Simulation summary

Compound  Symmetry  Case  Theory  Remark  Result
Ti2N  P42/mnm  Pd on N's site, rich limits set by the pure elements or spontaneous vacancies, ignoring other compounds  optB86b-vdW on r2SCAN geometries  not checked against measurements  Pd impurity formation energy in the Ti-rich limit, referenced to bulk Pd 2.87 eV; Pd impurity formation energy in the N-rich limit, referenced to bulk Pd 7.22 eV
amorphous InGaZnO4  -  one N2 molecule, at one cell's lowest site, centred 1.25 Å from the nearest atom of the undisturbed glass, closest contact N to In 2.45 Å  r2SCAN on r2SCAN+rVV10 geometries  not checked against measurements; a learned potential made the glass; bonds of the glass change  solution energy (relative to the free gas, negative if bound) 1.48 eV